Computed values

With LDA, we obtain for nickel phosphorus trisulfide (space group C2/m) (remark: not the ground state; doubtful: it includes the strain energy of another functional's geometry) an E$_f$ of -0.39 eV atom⁻¹.